First-principles data

P2O5-SiO2 glass with an atomic ratio Si:P of 8:1 (model composition Si32P4O74), reaction P=O + NH3 → P(NH2)-OH of one molecule with one P=O bond, lowest found in a search over such bonds by r²SCAN on r²SCAN+rVV10 geometries (remark: barely checked against measurements; the glass is a bond-switching model; probably about 0.2 eV too low, to judge by coupled cluster on molecules) -> transition state energy ETS (referenced to the free gas and pristine glass) 1.36 eV
H-terminated Si(100)-(2×1) (one H per dimer atom), band of the symmetric C-H stretch of CH3 bonded to C (3 modes per cell) at the reacting site after the step Si-H* + Hf(NEtMe)4 → Si-Hf(NEtMe)3* + HNEtMe, 1.2 nm² cell by r²SCAN+rVV10 (remark: the product may have lower forms) -> average length of the bonds undergoing the stretching vibration 1.094 Å, longitudinal Cartesian force constant between the bonded atoms 29.6 eV/Å²
added Rh atom in a-HfO2, charge +3, mean over cells' lowest sites by r²SCAN (remark: a learned potential made the glass) -> Rh Bader charge 1.28 e, total spin magnetic moment 0 μ_B
C2/m β-Ga2O3 with 1.11% Cl substitution on the O sublattice (6.3×10²⁰ dopants/cm³), periodic array of neutral dopants, site beside 3 Ga (1 of them tetrahedral), at the undoped r2SCAN lattice, no spin-orbit coupling by LAK on r²SCAN geometries (remark: not checked against measurements) -> free-electron-to-donor ratio n/ND 1
MFM capacitor at V = 0 (film: Pca21 Hf0.5Zr0.5O2 (111), both electrodes: Ru (0001)), 6 cation planes thick, ordered alloy, hcp Ru strained to fit the film, abrupt single-domain model, polarization counted from cubic fluorite, with Al in place of all the outermost cations and 1/2 O removed for each outermost cation at its top interface, at the bottom electrode by PBEsol with a finer k-mesh on r²SCAN+rVV10 geometries (remark: the same calculation in r2SCAN+rVV10 missed its lab check; includes any change in the interface's bonding) -> electron barrier with polarization pointing away from the electrode minus that with it pointing toward the electrode -0.16 eV
N2 + O⁻ channel of DEA to gaseous N2O, parent molecule: nitrous oxide by B2GP-PLYP-D3(BJ)//ωB97X-D3(BJ) (remark: not checked against measurements) -> thermodynamic threshold energy at 0 K 0.33 eV
SnO2 (tetragonal, P42/mnm) with 3.12% W occupancy of the Sn site (8.6×10²⁰ cm⁻³), periodic array of neutral dopants, at the undoped r2SCAN lattice, no spin-orbit coupling by r²SCAN (remark: the same calculation in HSE06 missed its lab check) -> m*e,opt 0.391 mₑ, plasma energy Ep without background dielectric screening 1.74 eV
Gd in place of Hf at the head-to-tail 90° domain wall on (011) in polar orthorhombic (Pca21) HfO2, a twin that exchanges b and c, by the operation (a,c,b), charge -1, defect at (0, 0, 0) of the non-polar parent's cell, one defect per 74 Å² of wall by LDA on r²SCAN+rVV10 geometries (remark: not checked against measurements; the periodic cell distorts the wall's potential step; uncorrected for its images' field, which can attract the wall) -> unsigned energy difference of the defect between the two domains 0.001 eV
isolated slab of 4 cation layers cleaved from bulk rutile TiO2 (P42/mnm) along the (110) plane, bare by r²SCAN+rVV10 (remark: not checked against measurements; the k-mesh can miss a band edge) -> mean IE of the two faces 7.71 eV, electron affinity averaged over both surfaces 5.24 eV, theoretical band gap Eg (counting any surface states) 2.47 eV
SO2 adsorbed at the bare (100) facet of TiN, coverage 0.86 per nm², intact by vdW-DF2 -> shortest bond from adsorbate O to surface Ti 2.04 Å
gas-phase dissociation GaH3(PH3)⁻ (rearranged) → GaH2(PH3)⁻ + H by ωB97M-V//ωB97X-D3(BJ) (remark: not checked against measurements) -> energy change on dissociation at 0 K 2.50 eV
a free-standing (0001) film of 6 cation layers cut from hexagonal (P-3m1) La2O3, indexed on a 3.9 × 3.9 × 6.1 Å cell, bare by r²SCAN+rVV10 (remark: this method missed its lab check) -> cation layer 1–2 spacing change vs. bulk (layer 1 at surface, avg. of both sides) 0.1 %, cation layer 2–3 spacing change vs. bulk (layer 1 at surface, avg. of both sides) 0.0 %, cation layer 3–4 spacing change vs. bulk (layer 1 at surface, avg. of both sides) -0.2 %
bond scission of adsorbed SiH2Cl that gives SiHCl* and H* on rhodium (211) by harmonic transition-state theory on optB88-vdW//rev-vdW-DF2 (remark: the same calculation in rev-vdW-DF2 missed its lab check on barriers) -> lg(k_rev/s⁻¹) at 300 °C, site-normalised, unit coverages 10.0
atomic Cl adsorbed on bare α-Al2O3(0001), coverage 0.73 per nm² by RPBE-D3//r²SCAN+rVV10 (remark: not checked against measurements; the gap nearly closes, so it's sensitive to the cell and method) -> binding energy to the surface (negative if bound) -1.96 eV, Ead referenced to 0.5 Cl2 -0.66 eV
amorphous In-Ga-Zn oxide (In:Ga:Zn = 1:3:2), Zn atom (neighbours O at 1.93, 1.99, 2.06, 2.11 and 2.14 Å; nearest metal Ga at 2.81 Å; 4.71 Å from the defect) at an O vacancy (charge +1; the missing O was bonded to 2 Ga and 1 Zn; nearest metals Ga at 1.6 Å, Zn at 1.9 Å, Ga at 2.5 Å, Ga at 3.0 Å and In at 3.5 Å) by LAK on r²SCAN geometries (remark: not checked against measurements; a learned potential made the glass; it may ionize in a larger cell; the isotropic part lacks core polarization; this form is never the stable one in HSE06) -> Fermi contact term a_iso for ⁶⁷Zn 23.2 MHz, ⁶⁷Zn hyperfine coupling Axx (smallest-magnitude principal value) 22.5 MHz, intermediate-magnitude principal component of the zinc-67 hyperfine interaction 22.7 MHz, ⁶⁷Zn hyperfine principal value (largest in magnitude) 24.5 MHz
cubic Ta (No. 229), surface step with line direction [1-11] on the (110) plane, unreconstructed, one layer high, from the vicinal (3 2 -1) surface with terraces 6.7 Å wide by LDA on rescaled PBEsol geometries (remark: such dipoles came out smaller than the few measured ones) -> step dipole moment per repeat unit (positive when it reduces the work function) 0.302 D